Calculations on the reaction GeFCl3(g) + e⁻ → GeCl3⁺(g) + F⁻(g) + e⁻ with ωB97M-V//ωB97X-D3(BJ) (remark: not checked against measurements) yield a thermochemical threshold energy at 0 K of 10.22 eV.
Calculations on electron-attachment-induced fragmentation of gaseous Cu(O2CH) into O2CH⁻ and a neutral copper atom with PBE0-D3(BJ)//ωB97X-D3(BJ) (remark: not checked against measurements) yield a thermochemical threshold energy at 0 K of -0.01 eV.